Calculations on ordered Ba0.5Sr4Ca0.5Si2Se4 in P2_1/m with DFT-r2SCAN yield a bulk modulus B0 of 41 GPa.
Calculations on Be3CdTe4 in I-42m with HSE06 with spin-orbit coupling where it matters, averaged at 300 K, over all directions yield an average hole effective mass (HSE06) of 0.41 mₑ.